* α-cristobalite SiO₂(101) with a single-silanol density of 4.9 nm⁻², band of the O-C stretch of CH2 bonded to C and O (mixed with the bend of OH bonded to Si; the higher in wavenumber of 2 such; one mode per cell) at the reacting site after the step O-HfCl3* + glycol → O-HfCl2(OCH2CH2OH)* + HCl (earlier: HfCl4 binds at O-H and loses Cl as HCl), cell area 1.6 nm²: PBEsol (remark: not checked against measurements; another conformer than in r2SCAN+rVV10; the product may have lower forms; rough, from few k-points) infrared intensity per cell, sum of the two in-plane polarizations 92 km/mol